DFT results

ωB97M-V//ωB97X-D3(BJ) predicts that the gas-phase dissociation RuF3(OH)⁻ → RuF2(OH) + F⁻ (remark: not checked against measurements) has a 0 K dissociation energy of 4.11 eV.
DFT (r2SCAN) predicts that interstitial O2 in low-density a-InGaZnO4 (5.53 g/cm³) (remark: a learned potential made the glass; not checked against measurements, and a related check on crystals missed) has a standard deviation over sites beside voids of the effective correlation energy U of 0.33 eV.
r²SCAN+rVV10//rev-vdW-DF2 gives RuO4 adsorbed on Ru(0001) precovered with 7.9 H per nm² (1.02 nm² cell) (remark: the same calculation in rev-vdW-DF2 missed its lab check on clean surfaces; an adsorbed state may be short-lived; it may split as it lands) an adsorption energy E_ads (negative = bound) of -5.02 eV.
DD-PBE0 on HSE06 geometries predicts that P on Si's site next to a vacancy of C in 4H-SiC in P63mc (4H polytype, charge +2, spin 1/2, on the quasi-cubic site of C and the quasi-cubic site of Si, about C3v symmetry, nucleus: Si with 3 C at 1.85 to 1.86 Å, 3.25 Å from the atom with the most spin, mean of 3 alike) (remark: the isotropic part lacks core polarization) has an A_iso(²⁹Si) of -41.6 MHz and a ²⁹Si anisotropic hyperfine parameter b (with A∥ = a + 2b) of -7.22 MHz.